Simulation summary

With r2SCAN, we obtain for Ge3 Ir4 Sr2 Zn1 (P-4m2, no. 115) an interband ε2 at 0.5 eV of 57, an interband ε2 at 0.75 eV of 43, an interband ε2 at 1 eV of 30, an interband ε2 at 1.25 eV of 27, an interband ε2 at 1.5 eV of 22 and an interband ε2 at 2 eV of 20. Calculations on Rh6 Sb1 W1 (P4/mmm, no. 123) with r2SCAN yield an interband ε2 at 0.5 eV of 27, an interband ε2 at 0.75 eV of 27, an interband ε2 at 1 eV of 50, an interband ε2 at 1.25 eV of 53, an interband ε2 at 1.5 eV of 67 and an interband ε2 at 2 eV of 53. With r2SCAN, we obtain for Bi1 Ni5 Si1 (P4/mmm, no. 123) an interband ε2 at 0.5 eV of 54, an interband ε2 at 0.75 eV of 74, an interband ε2 at 1 eV of 49, an interband ε2 at 1.25 eV of 38, an interband ε2 at 1.5 eV of 31 and an interband ε2 at 2 eV of 16. Calculations on Nb3Mo7 (C2/m) with r2SCAN yield an interband ε2 at 3 eV of 20 and an interband ε2 at 5 eV of 21. Calculations on Ca2 Cu1 Pt3 Sn4 (P-4m2, no. 115) with r2SCAN yield an interband ε2 at 3 eV of 6.6 and an interband ε2 at 5 eV of 7.1. Calculations on Hf2 In3 Ir2 Zr1 (Amm2, no. 38) with r2SCAN yield an interband ε2 at 3 eV of 15 and an interband ε2 at 5 eV of 13. Calculations on Ga3 Ge2 In3 Zn1 (P-62m, no. 189) with r2SCAN yield an interband ε2 at 0.5 eV of 163, an interband ε2 at 0.75 eV of 96, an interband ε2 at 1 eV of 99, an interband ε2 at 1.25 eV of 74, an interband ε2 at 1.5 eV of 59 and an interband ε2 at 2 eV of 37. With r2SCAN, we obtain for Y4Pt2Ga5 (P2/m) an interband ε2 at 0.5 eV of 96, an interband ε2 at 0.75 eV of 58, an interband ε2 at 1 eV of 37, an interband ε2 at 1.25 eV of 30, an interband ε2 at 1.5 eV of 23 and an interband ε2 at 2 eV of 15. With r2SCAN, we obtain for In1 Mg1 Rh4 Zn2 (P4/mmm, no. 123) an interband ε2 at 3 eV of 10 and an interband ε2 at 5 eV of 4.6. With r2SCAN, we obtain for Sn1 Ti1 V2 (P4_2/mmc, no. 131) an interband ε2 at 0.5 eV of 52, an interband ε2 at 0.75 eV of 37, an interband ε2 at 1 eV of 35, an interband ε2 at 1.25 eV of 32, an interband ε2 at 1.5 eV of 28 and an interband ε2 at 2 eV of 23. Calculations on Fe1 Ni1 Pd1 Pt1 (I-4m2, no. 119) with r2SCAN yield an interband ε2 at 3 eV of 14 and an interband ε2 at 5 eV of 5.8. Calculations on Al2 Nb5 Sb1 (I4/mcm, no. 140) with r2SCAN yield an interband ε2 at 3 eV of 16 and an interband ε2 at 5 eV of 9.4. With r2SCAN, we obtain for CrCoRh2 (I4/mmm) an interband ε2 at 0.5 eV of 53, an interband ε2 at 0.75 eV of 46, an interband ε2 at 1 eV of 40, an interband ε2 at 1.25 eV of 45, an interband ε2 at 1.5 eV of 51 and an interband ε2 at 2 eV of 31. Calculations on Ti5WC5 (C2/m) with r2SCAN yield an interband ε2 at 3 eV of 14 and an interband ε2 at 5 eV of 10. Calculations on As1 Nb1 Si1 (P4/nmm, no. 129) with r2SCAN yield an interband ε2 at 0.5 eV of 36, an interband ε2 at 0.75 eV of 24, an interband ε2 at 1 eV of 18, an interband ε2 at 1.25 eV of 15, an interband ε2 at 1.5 eV of 13 and an interband ε2 at 2 eV of 17. Calculations on Na1 Ni4 P3 (P4/mmm, no. 123) with r2SCAN yield an interband ε2 at 0.5 eV of 55, an interband ε2 at 0.75 eV of 29, an interband ε2 at 1 eV of 30, an interband ε2 at 1.25 eV of 23, an interband ε2 at 1.5 eV of 16 and an interband ε2 at 2 eV of 8.0. Calculations on La2 Pd3 Sb1 (P6_3/mmc, no. 194) with r2SCAN yield an interband ε2 at 0.5 eV of 5.6, an interband ε2 at 0.75 eV of 8.4, an interband ε2 at 1 eV of 7.6, an interband ε2 at 1.25 eV of 22, an interband ε2 at 1.5 eV of 21 and an interband ε2 at 2 eV of 27. Calculations on C3 Hf5 In2 (R-3m, no. 166) with r2SCAN yield an interband ε2 at 0.5 eV of 32, an interband ε2 at 0.75 eV of 26, an interband ε2 at 1 eV of 21, an interband ε2 at 1.25 eV of 18, an interband ε2 at 1.5 eV of 17 and an interband ε2 at 2 eV of 18. With r2SCAN, we obtain for Au6 Sc5 Y1 (Immm, no. 71) an interband ε2 at 0.5 eV of 76, an interband ε2 at 0.75 eV of 32, an interband ε2 at 1 eV of 15, an interband ε2 at 1.25 eV of 8.5, an interband ε2 at 1.5 eV of 7.1 and an interband ε2 at 2 eV of 6.0. With r2SCAN, we obtain for Mg2 Pt1 Zn1 (I-4m2, no. 119) an interband ε2 at 0.5 eV of 19, an interband ε2 at 0.75 eV of 16, an interband ε2 at 1 eV of 20, an interband ε2 at 1.25 eV of 16, an interband ε2 at 1.5 eV of 21 and an interband ε2 at 2 eV of 24. Calculations on MgAg4 (C2/m) with r2SCAN yield an interband ε2 at 3 eV of 3.9 and an interband ε2 at 5 eV of 3.5. With r2SCAN, we obtain for Au8 Cu3 Ga2 (P2/m, no. 10) an interband ε2 at 3 eV of 8.1 and an interband ε2 at 5 eV of 4.5. With r2SCAN+rVV10, we obtain for Ba3 Pd2 Sb3 (Cmcm, no. 63) an interband ε2 at 0.5 eV of 28, an interband ε2 at 0.75 eV of 13, an interband ε2 at 1 eV of 10, an interband ε2 at 1.25 eV of 11, an interband ε2 at 1.5 eV of 7.4 and an interband ε2 at 2 eV of 7.8. Calculations on B1 Fe4 Tm1 (P6/mmm, no. 191) with r2SCAN yield an interband ε2 at 0.5 eV of 61, an interband ε2 at 0.75 eV of 42, an interband ε2 at 1 eV of 39, an interband ε2 at 1.25 eV of 35, an interband ε2 at 1.5 eV of 29 and an interband ε2 at 2 eV of 22. Calculations on Ag1 B1 Zr1 (P-3m1, no. 164) with r2SCAN yield an interband ε2 at 0.5 eV of 132, an interband ε2 at 0.75 eV of 65, an interband ε2 at 1 eV of 32, an interband ε2 at 1.25 eV of 29, an interband ε2 at 1.5 eV of 27 and an interband ε2 at 2 eV of 14. With r2SCAN, we obtain for Ca2Pd4Ga3Ge (P-4m2) an interband ε2 at 3 eV of 5.0 and an interband ε2 at 5 eV of 6.2. With r2SCAN, we obtain for Au2 Ca2 La1 (P4/mbm, no. 127) an interband ε2 at 0.5 eV of 64, an interband ε2 at 0.75 eV of 45, an interband ε2 at 1 eV of 38, an interband ε2 at 1.25 eV of 28, an interband ε2 at 1.5 eV of 18 and an interband ε2 at 2 eV of 13. Calculations on CaAg4In8 (I4/mmm) with r2SCAN yield an interband ε2 at 3 eV of 8.9 and an interband ε2 at 5 eV of 2.4. With r2SCAN, we obtain for B2 Na3 O6 Sr1 (P-3m1, no. 164) an interband ε2 at 3 eV of 0.00 and an interband ε2 at 5 eV of 0.31. With r2SCAN, we obtain for Co1 Ru1 Sc1 Ta1 (P4mm, no. 99) an interband ε2 at 0.5 eV of 23, an interband ε2 at 0.75 eV of 12, an interband ε2 at 1 eV of 13, an interband ε2 at 1.25 eV of 17, an interband ε2 at 1.5 eV of 19 and an interband ε2 at 2 eV of 19. Calculations on Au1 Rh2 Zr2 (P4/mbm, no. 127) with r2SCAN yield an interband ε2 at 3 eV of 18 and an interband ε2 at 5 eV of 12. Calculations on Co1 Rh3 Ti4 (P4/mmm, no. 123) with r2SCAN yield an interband ε2 at 0.5 eV of 94, an interband ε2 at 0.75 eV of 48, an interband ε2 at 1 eV of 34, an interband ε2 at 1.25 eV of 30, an interband ε2 at 1.5 eV of 25 and an interband ε2 at 2 eV of 16.